Computed values

Compound & Symmetry & Functional & Remark & Mixing energy relative to AgSb and CuSb in the Cmcm structure [meV/atom] \\
\hline
CuAgSb$_2$ & Pm & PET-OMat-S (machine-learned potential) & doubtful & 29.73 \\